Relaxed structures from a DFT study of interstitial H near the interface of HfO2 on Ge(001)

They can include metastable forms and reference structures, such as a clean host or a free molecule. Learned potentials proposed many of the starting structures, and made any amorphous part.

A periodic cell (Ge88H5Hf37O86, charge +1), relaxed in HSE06:
216
Lattice="11.3521 0 0 0 11.3521 0 -0.0988 -0.4446 27.7928" pbc="T T T"
Ge 0.361 2.405 0.481
Ge 8.173 5.495 0.523
Ge 5.889 7.919 0.497
Ge 11.125 8.725 0.481
Ge 2.662 0.038 0.618
Ge 3.31 4.965 0.625
Ge 5.126 3.207 0.651
Ge 8.831 11.224 0.694
Ge 9.841 6.985 1.692
Ge 7.1 9.755 1.72
Ge 4.22 1.355 1.937
Ge 1.471 4.065 1.93
Ge 4.214 6.863 1.924
Ge 6.952 4.066 2.032
Ge 1.324 9.879 1.988
Ge 10.11 1.359 2.079
Ge 11.312 5.579 3.161
Ge 5.69 11.205 3.196
Ge 2.805 8.39 3.263
Ge 8.504 8.387 3.251
Ge 2.798 2.661 3.441
Ge 8.516 2.724 3.352
Ge 5.658 5.579 3.446
Ge 0.039 11.239 3.529
Ge 7.097 1.241 4.694
Ge 9.937 4.205 4.711
Ge 1.382 6.955 4.66
Ge 4.262 9.822 4.678
Ge 4.232 4.121 4.792
Ge 7.102 7.03 4.765
Ge 9.889 9.779 4.761
Ge 1.442 1.304 4.911
Ge 5.697 2.692 6.129
Ge 2.805 5.576 6.126
Ge -0.006 8.365 6.125
Ge -0.015 2.78 6.186
Ge 8.529 5.612 6.161
Ge 5.671 8.442 6.154
Ge 2.897 11.214 6.21
Ge 8.499 11.229 6.153
Ge 7.101 4.149 7.536
Ge 4.222 7.005 7.538
Ge 4.311 1.313 7.608
Ge 9.91 1.325 7.564
Ge 1.429 4.19 7.589
Ge 9.948 7.003 7.609
Ge 1.417 9.783 7.551
Ge 7.102 9.845 7.586
Ge -0.001 -0.121 8.942
Ge 5.655 5.577 8.93
Ge 5.73 -0.093 9.018
Ge 2.871 2.768 8.98
Ge 8.532 2.779 8.981
Ge 0.023 5.591 9.009
Ge 2.818 8.393 8.995
Ge 8.543 8.464 9.008
Ge 1.423 1.313 10.316
Ge 7.076 7.014 10.322
Ge 7.15 1.355 10.406
Ge 4.259 4.213 10.434
Ge 9.985 4.166 10.414
Ge 4.266 9.827 10.355
Ge 1.392 7.015 10.461
Ge 9.969 9.874 10.475
Ge 2.86 -0.069 11.71
Ge 8.562 5.686 11.719
Ge 0.045 2.675 11.796
Ge 5.728 2.778 11.788
Ge 5.646 8.386 11.763
Ge 8.606 0.029 11.879
Ge 2.776 5.583 11.882
Ge 0.034 8.454 11.936
Ge 4.234 1.379 13.128
Ge 7.306 4.125 13.1
Ge 7.072 9.917 13.069
Ge 1.53 9.928 13.244
Ge 1.35 4.13 13.274
Ge 4.202 7.012 13.266
Ge 9.927 7.01 13.329
Ge 10.062 1.36 13.417
Ge 5.944 5.689 14.287
Ge 5.525 -0.17 14.441
Ge 10.835 5.086 14.503
Ge 8.241 8.393 14.54
Ge 2.679 2.536 14.617
Ge 9.108 3.311 14.585
O 6.799 7.272 14.706
Ge 3.176 8.788 14.658
Ge 0.343 0.062 14.784
O 4.343 10.077 15.254
O 1.622 1.249 15.381
H 6.313 0.495 15.582
H 11.274 5.35 15.933
O 5.886 5.256 16.006
O 11.043 10.536 16.109
O 3.438 2.878 16.155
O 8.619 3.095 16.278
O 2.538 8.529 16.258
O 8.046 8.86 16.256
O 2.99 5.698 16.366
O 8.444 6.012 16.688
Hf 6.58 7.185 16.84
O 11.277 7.925 17.071
H 0.198 2.525 17.247
O 4.991 8.199 17.176
O 4.322 0.63 17.4
Hf 7.421 4.256 17.43
Hf 1.796 6.936 17.421
O 8.023 0.574 17.502
O 5.698 3.105 17.512
Hf 2.442 1.398 17.648
O 0.13 1.628 17.593
Hf 3.916 4.444 17.562
Hf 4.021 9.894 17.616
O 2.05 10.78 17.584
O 0.207 5.663 17.852
Hf 0.277 9.754 17.936
Hf 6.197 1.222 18.063
O 2.101 3.39 18.132
Hf 8.137 9.908 18.132
Hf 9.794 6.809 18.176
O 5.772 5.723 18.349
O 6.122 10.378 18.256
Hf 9.594 1.608 18.547
O 7.638 7.783 18.521
O 9.959 10.954 18.583
O 2.749 5.734 18.889
O 1.863 8.42 18.859
O 7.9 2.743 18.953
O 10.372 3.5 19.021
O 8.241 5.298 18.959
O 9.924 8.704 19.041
Hf 0.807 4.384 19.311
O 3.992 9.963 19.622
O 2.665 1.195 19.733
O 4.168 3.777 19.868
Hf 6.741 6.508 19.919
O 5.681 1.01 19.951
O 0.603 10.463 20.012
O 10.237 6.126 20.073
O 7.893 10.319 20.133
Hf 9.033 4.157 20.473
O 5.98 8.233 20.527
O 10.116 1.297 20.611
Hf 2.43 9.146 20.723
Hf 9.852 10.141 20.72
Hf 5.831 10.3 20.687
O 1.11 2.95 20.788
Hf 3.366 5.469 20.839
Hf 4.283 2.094 20.898
O 1.256 5.506 21.001
Hf 1.022 0.934 21.115
O 7.789 5.521 21.337
O 3.34 7.409 21.281
O 5.322 5.807 21.456
O 10.431 4.363 21.905
Hf 10.885 6.675 21.919
O 9.477 8.463 21.854
O 8.071 3.091 22.006
O 0.819 8.302 21.964
O 4.168 9.589 22.038
O 1.971 10.747 22.105
O 5.346 0.367 22.349
O 2.986 1.679 22.374
Hf 5.12 7.807 22.406
O 10.816 10.976 22.356
O 8.177 0.27 22.529
O 5.232 3.108 22.535
O 2.971 4.389 22.51
Hf 0.924 3.971 22.585
Hf 9.462 1.689 22.712
Hf 6.694 4.509 22.724
O 6.699 9.293 22.714
O 0.312 1.937 23.086
O 6.717 6.768 23.336
Hf 3.598 -0.162 23.373
O 9.498 6.438 23.398
O 0.7 5.826 23.517
Hf 0.602 9.686 23.455
Hf 8.348 8.189 23.621
Hf 6.722 -0.192 23.875
Hf 3.728 3.244 23.971
O 4.556 7.478 24.32
O 2.468 9.67 24.255
O 9.545 3.372 24.422
O 10.337 8.916 24.443
O 1.665 3.633 24.589
O 7.302 4.656 24.615
O 9.657 0.926 24.677
O 4.935 10.45 24.726
O 2.919 1.379 24.837
O 4.775 4.71 24.77
O 7.025 1.548 24.926
O 8.027 9.888 24.873
O 0.406 -0.321 25.11
Hf 0.908 1.646 25.077
Hf 9.266 5.361 25.065
Hf 6.047 6.305 25.254
Hf 1.378 5.692 25.458
O 8.054 7.025 25.451
Hf 3.63 8.794 25.634
Hf 9.799 10.486 25.607
Hf 8.602 2.263 25.815
O 2.159 7.449 25.817
O 10.926 5.686 26.141
O 11.014 2.292 26.639
O 5.232 7.778 26.658
O 8.593 4.1 26.916
O 2.544 4.779 26.851
O 8.647 0.43 27.015
H 5.499 2.363 27.036
H 0.395 7.911 26.989
O 3.325 9.928 27.252
O 1.504 0.826 27.604
O 6.709 6.03 27.613
O 9.917 9.634 27.605

A periodic cell (Ge88H5Hf37O86, net moment 1 μB), relaxed in HSE06:
216
Lattice="11.3521 0 0 0 11.3521 0 -0.0988 -0.4446 27.7928" pbc="T T T"
Ge 0.34 2.428 0.469
Ge 8.143 5.512 0.535
Ge 5.864 7.943 0.514
Ge 11.088 8.748 0.459
Ge 2.648 0.061 0.606
Ge 5.101 3.219 0.647
Ge 3.293 4.978 0.634
Ge 8.795 11.253 0.692
Ge 9.81 7.006 1.681
Ge 7.076 9.772 1.72
Ge 4.193 1.37 1.933
Ge 1.445 4.078 1.924
Ge 4.188 6.875 1.923
Ge 6.92 4.077 2.031
Ge 1.298 9.891 1.959
Ge 10.086 1.378 2.065
Ge 11.277 5.588 3.143
Ge 2.768 8.398 3.245
Ge 8.474 8.396 3.243
Ge 5.657 11.213 3.185
Ge 8.485 2.73 3.339
Ge 2.762 2.667 3.433
Ge 5.62 5.582 3.444
Ge 0.003 11.243 3.506
Ge 1.344 6.961 4.638
Ge 7.064 1.244 4.675
Ge 9.902 4.211 4.69
Ge 7.068 7.036 4.749
Ge 4.226 9.827 4.655
Ge 9.856 9.784 4.745
Ge 4.192 4.124 4.782
Ge 1.402 1.305 4.889
Ge 5.659 2.689 6.108
Ge 2.755 5.573 6.106
Ge 8.492 5.612 6.136
Ge 5.627 8.442 6.131
Ge 11.312 8.367 6.103
Ge 8.449 11.218 6.133
Ge 11.293 2.778 6.164
Ge 2.856 11.214 6.181
Ge 9.868 1.307 7.527
Ge 7.062 4.147 7.505
Ge 4.174 7.003 7.506
Ge 1.384 9.783 7.524
Ge 4.264 1.31 7.576
Ge 1.378 4.187 7.571
Ge 9.909 7.001 7.574
Ge 7.045 9.839 7.574
Ge 11.311 -0.132 8.908
Ge 8.481 2.753 8.933
Ge 5.604 5.573 8.89
Ge 5.649 -0.107 9.003
Ge 2.824 2.757 8.951
Ge -0.03 5.593 8.988
Ge 2.775 8.386 8.97
Ge 8.502 8.449 8.972
Ge 1.378 1.304 10.284
Ge 7.029 6.999 10.277
Ge 7.082 1.346 10.359
Ge 9.934 4.127 10.354
Ge 4.208 4.214 10.393
Ge 1.341 7.026 10.435
Ge 4.193 9.81 10.365
Ge 9.928 9.852 10.429
Ge 8.468 5.592 11.646
Ge 2.719 -0.13 11.733
Ge 5.651 2.759 11.749
Ge 5.629 8.384 11.739
Ge 8.602 0.055 11.799
Ge -0.023 2.643 11.757
Ge 2.73 5.593 11.844
Ge -0.006 8.459 11.934
Ge 7.098 9.924 13.002
Ge 4.138 1.349 13.056
Ge 7.235 4.062 13.09
Ge 1.306 4.113 13.208
Ge 9.835 6.918 13.196
Ge 4.161 7.032 13.22
Ge 10.182 1.167 13.381
Ge 1.24 10.094 13.398
Ge 5.58 -0.091 14.335
Ge 5.881 5.672 14.311
Ge 10.777 5.042 14.432
Ge 8.247 8.349 14.449
Ge 9.118 3.181 14.508
Ge 2.796 2.706 14.582
Ge 3.167 8.924 14.576
O 6.773 7.242 14.704
O 4.459 10.112 15.176
H 1.364 0.891 15.31
H 6.345 0.659 15.441
Ge 10.746 9.368 15.455
O 1.823 1.623 15.74
O 3.941 3.364 15.662
H 11.216 5.397 15.843
O 5.885 5.288 16.047
O 8.571 3.053 16.18
O 2.896 8.538 16.246
O 8.088 8.756 16.212
O 3.058 5.805 16.29
O 0.359 8.298 16.535
O 8.489 5.93 16.706
Hf 6.669 7.168 16.85
O 10.396 10.554 16.758
Hf 1.943 7.044 17.347
O 4.347 0.699 17.445
Hf 4.094 4.506 17.364
O 5.083 8.091 17.38
O 5.817 3.042 17.514
Hf 7.503 4.173 17.464
Hf 4.215 9.885 17.458
O 2.123 10.68 17.461
O 8.27 0.584 17.678
O 6.264 10.418 17.718
Hf 2.453 1.266 17.941
O 2.329 3.333 17.921
O 0.288 5.902 17.862
Hf 6.3 1.136 18.024
Hf 8.385 9.897 18.043
Hf 9.729 6.637 18.257
Hf 0.372 9.88 18.26
O 5.867 5.638 18.377
O 7.718 7.736 18.561
O 10.056 8.578 18.556
O 0.478 1.157 18.671
Hf 9.782 1.574 18.725
O 2.85 5.681 18.805
O 10.518 3.593 18.869
O 1.826 8.347 18.92
O 8.069 2.77 19.007
O 8.308 5.258 18.999
Hf 1.013 4.346 19.111
O 9.906 10.899 19.337
O 4.087 9.899 19.532
O 5.766 0.918 19.912
O 2.888 1.139 19.936
Hf 6.787 6.489 19.934
O 4.279 3.743 19.962
O 7.619 10.174 19.99
O 0.999 10.404 20.068
O 10.207 6.156 20.179
Hf 9.16 4.112 20.491
O 5.975 8.19 20.579
O 1.243 2.987 20.703
Hf 2.507 9.157 20.732
Hf 5.726 10.271 20.731
O 10.061 1.797 20.767
Hf 3.43 5.445 20.79
Hf 0.957 0.945 20.901
O 1.302 5.476 20.895
Hf 4.463 2.09 20.98
Hf 9.217 10.355 21.21
O 7.865 5.508 21.336
O 3.379 7.374 21.309
O 5.378 5.803 21.49
O 9.412 8.511 21.92
O 10.498 4.34 22.002
Hf 10.975 6.687 21.957
O 0.866 8.345 22.027
O 8.097 3.145 22.081
O 4.158 9.591 22.075
O 10.84 -0.218 22.222
O 1.992 10.913 22.159
O 8.239 0.288 22.436
O 5.377 0.377 22.352
Hf 5.126 7.769 22.412
O 3.168 1.821 22.517
Hf 1.049 3.973 22.518
O 3.072 4.479 22.54
O 5.353 3.154 22.621
Hf 6.765 4.572 22.745
O 6.763 9.335 22.717
Hf 9.563 1.914 22.808
O 0.341 2.041 23.162
Hf 3.597 -0.068 23.411
O 6.747 6.789 23.385
Hf 0.622 9.837 23.385
O 0.807 5.839 23.473
O 9.577 6.47 23.456
Hf 8.356 8.17 23.714
Hf 6.723 -0.192 23.902
Hf 3.803 3.287 23.998
O 4.581 7.515 24.346
O 2.45 9.764 24.294
O 10.349 9.032 24.404
O 9.517 3.37 24.462
O 1.75 3.678 24.583
O 9.479 0.924 24.651
O 7.326 4.681 24.671
O 4.977 10.481 24.72
O 2.995 1.412 24.933
O 6.915 1.577 24.931
O 4.793 4.776 24.876
O 8.012 9.897 24.917
O 0.361 -0.189 25.062
Hf 1.01 1.735 25.125
Hf 9.291 5.37 25.106
Hf 6.045 6.322 25.311
Hf 1.434 5.712 25.429
O 8.105 7.034 25.511
Hf 3.624 8.826 25.627
Hf 9.806 10.546 25.608
Hf 8.49 2.277 25.826
O 2.186 7.474 25.831
O 10.983 5.678 26.116
O 11.026 2.328 26.622
O 5.232 7.826 26.675
O 8.596 4.106 26.947
O 2.531 4.791 26.86
H 0.315 7.927 26.947
O 8.601 0.482 27.025
H 5.47 2.376 27.029
O 3.335 9.962 27.247
O 1.493 0.852 27.585
O 6.678 6.046 27.613
O 9.895 9.681 27.595

A periodic cell (Ge88H5Hf37O86, charge -1), relaxed in HSE06:
216
Lattice="11.3521 0 0 0 11.3521 0 -0.0988 -0.4446 27.7928" pbc="T T T"
Ge 0.339 2.42 0.478
Ge 8.139 5.508 0.535
Ge 5.859 7.937 0.515
Ge 11.089 8.742 0.466
Ge 2.646 0.049 0.617
Ge 3.284 4.975 0.643
Ge 5.094 3.214 0.652
Ge 8.797 11.246 0.69
Ge 9.809 6.998 1.686
Ge 7.076 9.765 1.722
Ge 4.193 1.362 1.941
Ge 1.444 4.067 1.936
Ge 4.189 6.867 1.934
Ge 6.917 4.07 2.035
Ge 1.296 9.88 1.974
Ge 10.083 1.369 2.073
Ge 11.275 5.579 3.154
Ge 8.473 8.388 3.249
Ge 5.658 11.205 3.195
Ge 8.481 2.722 3.35
Ge 2.768 8.386 3.262
Ge 2.762 2.656 3.445
Ge 5.622 5.574 3.456
Ge -0.003 11.232 3.518
Ge 7.062 1.235 4.691
Ge 9.902 4.201 4.703
Ge 1.343 6.946 4.654
Ge 4.229 9.818 4.67
Ge 4.193 4.113 4.795
Ge 7.071 7.028 4.761
Ge 9.852 9.771 4.762
Ge 1.401 1.293 4.9
Ge 5.655 2.677 6.127
Ge 2.755 5.558 6.125
Ge 5.631 8.433 6.148
Ge 11.314 8.354 6.121
Ge 11.292 2.763 6.178
Ge 8.495 5.605 6.152
Ge 2.854 11.204 6.195
Ge 8.443 11.206 6.152
Ge 9.871 1.288 7.545
Ge 7.067 4.135 7.517
Ge 4.178 6.992 7.522
Ge 1.391 9.768 7.544
Ge 4.258 1.296 7.599
Ge 1.381 4.163 7.591
Ge 9.915 6.99 7.598
Ge 7.041 9.83 7.606
Ge 8.48 2.737 8.943
Ge 5.607 5.56 8.902
Ge 11.317 11.202 8.928
Ge 5.629 -0.121 9.035
Ge 2.817 2.731 8.987
Ge -0.024 5.567 9.005
Ge 2.784 8.374 8.993
Ge 8.519 8.45 8.999
Ge 1.36 1.284 10.333
Ge 7.033 6.996 10.28
Ge 7.076 1.331 10.371
Ge 9.94 4.098 10.369
Ge 4.207 4.204 10.41
Ge 1.346 7.009 10.445
Ge 4.174 9.803 10.423
Ge 9.937 9.859 10.472
Ge 8.474 5.577 11.628
Ge 2.681 -0.151 11.812
Ge 8.622 0.099 11.822
Ge 11.29 2.602 11.803
Ge 5.655 2.756 11.763
Ge 5.658 8.381 11.758
Ge 2.747 5.587 11.862
Ge 0.006 8.424 11.947
Ge 7.158 9.91 13.006
Ge 4.159 1.328 13.079
Ge 7.269 4.05 13.089
Ge 1.306 4.095 13.2
Ge 9.829 6.886 13.187
Ge 4.234 6.987 13.239
Ge 10.216 1.09 13.487
Ge 1.297 9.937 13.507
Ge 5.62 -0.123 14.336
Ge 5.991 5.697 14.289
Ge 10.765 5.01 14.416
Ge 9.124 3.132 14.476
Ge 8.408 8.437 14.493
Ge 2.801 2.7 14.579
Ge 3.25 8.837 14.568
O 6.862 7.267 14.695
O 4.504 10.077 15.18
H 1.306 0.922 15.316
Ge 10.805 9.452 15.377
H 6.366 0.633 15.456
O 1.821 1.62 15.742
O 3.927 3.357 15.683
H 11.204 5.378 15.823
O 5.922 5.296 16.032
O 8.565 3.07 16.168
O 3.051 5.814 16.284
O 2.911 8.536 16.253
O 8.052 8.8 16.253
O 0.346 8.311 16.505
O 8.504 5.954 16.701
O 10.473 10.615 16.715
Hf 6.69 7.194 16.818
Hf 1.921 7.057 17.323
O 4.355 0.707 17.43
Hf 7.498 4.189 17.428
Hf 4.091 4.523 17.354
O 5.105 8.105 17.373
Hf 4.213 9.887 17.44
O 5.814 3.055 17.512
O 2.137 10.683 17.466
O 8.266 0.58 17.654
O 6.252 10.424 17.793
Hf 2.461 1.272 17.921
O 2.328 3.341 17.926
O 0.276 5.904 17.862
Hf 6.306 1.154 18.018
Hf 8.366 9.898 18.056
Hf 9.723 6.647 18.249
Hf 0.367 9.879 18.221
O 5.845 5.644 18.37
O 10.051 8.593 18.539
O 7.719 7.738 18.569
O 0.486 1.174 18.673
Hf 9.779 1.577 18.697
O 2.837 5.686 18.803
O 10.514 3.593 18.865
O 1.814 8.34 18.908
O 8.066 2.761 18.994
O 8.3 5.254 18.98
Hf 1.009 4.352 19.103
O 9.901 10.909 19.315
O 4.065 9.901 19.52
O 5.764 0.937 19.907
O 2.89 1.145 19.926
Hf 6.773 6.489 19.91
O 4.276 3.753 19.969
O 7.623 10.177 20.014
O 0.983 10.4 20.049
O 10.192 6.159 20.178
Hf 9.148 4.106 20.471
O 5.966 8.197 20.566
O 1.242 2.993 20.702
Hf 2.495 9.161 20.712
Hf 5.711 10.277 20.692
O 10.056 1.787 20.755
Hf 3.419 5.455 20.784
Hf 0.956 0.946 20.868
O 1.288 5.482 20.897
Hf 4.458 2.098 20.974
Hf 9.234 10.372 21.2
O 7.852 5.504 21.315
O 3.369 7.381 21.307
O 5.367 5.811 21.487
Hf 10.968 6.69 21.948
O 9.412 8.527 21.919
O 10.485 4.321 21.992
O 0.856 8.346 22.021
O 8.088 3.144 22.072
O 4.159 9.599 22.058
O 1.992 10.913 22.14
O 10.849 -0.206 22.223
O 5.379 0.378 22.339
O 8.249 0.29 22.439
Hf 5.126 7.777 22.4
O 3.17 1.822 22.515
Hf 1.04 3.975 22.514
O 3.063 4.485 22.539
O 5.348 3.162 22.624
Hf 6.762 4.58 22.732
O 6.757 9.325 22.729
Hf 9.565 1.924 22.797
O 0.337 2.052 23.169
Hf 3.597 -0.067 23.392
O 9.562 6.47 23.444
O 6.742 6.787 23.376
Hf 0.623 9.841 23.376
O 0.789 5.837 23.471
Hf 8.349 8.178 23.705
Hf 6.721 -0.195 23.887
Hf 3.795 3.292 23.995
O 4.583 7.524 24.34
O 2.451 9.766 24.28
O 10.35 9.035 24.4
O 9.509 3.377 24.459
O 1.747 3.686 24.587
O 9.496 0.933 24.65
O 7.313 4.686 24.663
O 4.972 10.487 24.713
O 2.987 1.416 24.928
O 6.923 1.569 24.928
O 4.775 4.78 24.892
O 8.016 9.906 24.913
O 0.367 -0.192 25.062
Hf 1.005 1.737 25.12
Hf 9.279 5.376 25.098
Hf 6.037 6.324 25.303
Hf 1.423 5.713 25.427
O 8.096 7.041 25.505
Hf 3.621 8.83 25.619
Hf 9.81 10.548 25.603
Hf 8.494 2.274 25.823
O 2.182 7.477 25.812
O 10.969 5.687 26.109
O 11.03 2.327 26.628
O 5.221 7.821 26.677
O 8.587 4.105 26.942
O 2.506 4.807 26.878
O 8.607 0.481 27.025
H 5.463 2.37 27.034
H 0.327 7.922 26.959
O 3.326 9.957 27.245
O 1.488 0.839 27.6
O 6.676 6.045 27.611
O 9.899 9.677 27.592
